Computed values

tetragonal NiIn₅ in No. 140, neutral vacant indium site (10-fold site), 24-atom supercell
functional: r2SCAN meta-GGA
mean radial shift ⟨Δr⟩ of the defect's first neighbours (negative if inward): -0.185 Å
largest displacement of a host atom: 0.270 Å

cubic AlPt₂₇Pd₄ in No. 221
functional: BEEF-vdW
density of electronic states g(E) within roughly 0.4 eV on either side of the Fermi level: 1.407 states/eV per atom

h-Fe₃O₄ in No. 63
functional: HSE06 hybrid DFT
remark: doubtful: the cell isn't fully relaxed
density of electronic states g(E) within roughly 0.4 eV on either side of the Fermi level: 0.148 states/eV per atom
maximum spin magnetic moment on a single atom: 3.973 μB
measured: Fe3O4 (Fd-3m): ordered moment 3.7 μB (powder, for Fe, 298 K, B (octahedral) site, room temperature uncertain)

monoclinic Cd₅STe₄ in No. 8, neutral vacant cadmium site (site 3 of 5), 30-atom supercell
functional: r2SCAN meta-GGA
mean radial shift ⟨Δr⟩ of the defect's first neighbours (negative if inward): -0.256 Å
largest displacement of a host atom: 0.288 Å

trigonal LaZrNi₂Ge₂(11-20) surface in No. 164, 8.3 Å thick film
functional: r2SCAN+rVV10
calculated electronic band gap: 0.00 eV

Sr2Ag2PBi in P3m1, (11-20) surface, 6.9 Å film
functional: PET-OMAD-S (machine-learned potential)
E_surf: 0.59 J m-2

monoclinic Ga₂AlAsSb₂ in No. 8, magnesium-for-aluminum substitution, 1-in-6 replacement
functional: HSE06 hybrid DFT
remark: doubtful: it includes the strain energy of another functional's geometry
substitution energy E_sub: 0.76 eV

YMn2Al2C in P4/mmm, N substituting for C, 1 in 4
functional: GGA-PBEsol
density of electronic states g(E) within roughly 0.4 eV on either side of the Fermi level: 0.551 states/eV per atom
spin polarization near E_F: -13.98 %
total spin moment m_s of the cell: 7.084 μB
maximum spin magnetic moment on a single atom: 1.050 μB

tetragonal Hf₂Ge in No. 140, palladium-for-germanium substitution, Pd doping level: 25%
functional: HSEsol
density of electronic states g(E) within roughly 0.4 eV on either side of the Fermi level: 0.506 states/eV per atom

tetragonal BaIrPdIn₂(100) surface in No. 129, 9.3 Å thick film
functional: r2SCAN meta-GGA
E_surf: 0.81 J m-2

Mg3Y3IrAgCu in P3, neutral Ir-on-Mg antisite, 27-atom cell, from the pure elements
functional: GGA-PBEsol
defect formation energy: -0.19 eV

SbS₂, tellurium-for-sulfur substitution (next to 1 Sb) in a sheet, 1-in-20 replacement
functional: DFT-LDA
remark: doubtful: it includes the strain energy of another functional's geometry
substitution energy E_sub: 1.34 eV

tetragonal TaRuO₄(100) surface in No. 109, 10.2 Å thick film
functional: HSE06 hybrid DFT
IP: 6.03 eV

SnGeSe3 in P-31m, Al substituting for Sn, 1 in 6
functional: MACE-MPA-0 (machine-learned potential)
remark: doubtful: it includes the strain energy of another functional's geometry
substitution energy E_sub: -1.05 eV

alpha-RhBi₂(001) surface, 12.3 Å thick film
functional: HSE06 hybrid DFT
WF: 4.28 eV

tetragonal SrMgLaIn(110) surface in No. 99, 11.1 Å thick film
functional: GGA-PBEsol
WF: 2.95 eV

cubic ZrPtZn₂ in No. 216
functional: SevenNet-l3i5 (machine-learned potential)
volume: 16.6 Å^3/atom

trigonal Sc₂TiB₆ in No. 162, zirconium-for-scandium substitution, 1-in-12 replacement
functional: r2SCAN meta-GGA
density of electronic states g(E) within roughly 0.4 eV on either side of the Fermi level: 0.247 states/eV per atom

cubic Ir₂NiGa in No. 225, iron-for-iridium substitution, 1-in-16 replacement
functional: PBEsol+DMFT
maximum dynamically screened moment of a d shell in the paramagnetic state: 2.361 μB
largest instantaneous d-shell moment m_inst: 2.637 μB

monoclinic MgCd₆HgTe₈ in No. 6, bismuth-for-tellurium substitution (site 7 of 8), 1-in-16 replacement
functional: HSE06 hybrid DFT
remark: doubtful: a missing or small moment may come from starting with too little spin, or none
calculated largest energy gap near the Fermi level: 0.777 eV
total spin moment m_s of the cell: 0.000 μB
maximum spin magnetic moment on a single atom: 0.000 μB

orthorhombic CaTi₂N₃(010) surface in No. 71, 4.1 Å thick film
functional: r2SCAN meta-GGA
E_surf: 1.40 J m-2

monoclinic Ba₂Au₆AgZn(010) surface in No. 12, 6.9 Å thick film
functional: DFT-LDA
E_surf: 0.96 J m-2

monoclinic Rb₆Na₂Au₄Bi₃Sb in No. 8
functional: GGA-PBEsol
direction-averaged hole mass m_h (harmonic mean): 1.197 m₀
energy relative to the composition-weighted average of Rb₃NaAu₂Sb₂ and Rb₃NaAu₂Bi₂ in their Pm forms: 1.636 meV/atom

orthorhombic BaZn₅ in No. 63, gallium-for-zinc substitution (site 2 of 3), 1-in-20 replacement
functional: r2SCAN meta-GGA
substitution energy E_sub: -0.21 eV